Computed values

L12 Fe3Pt, (311)-oriented surface, 4.4 Å film | PBEsol | E_vac − EF: 4.76 eV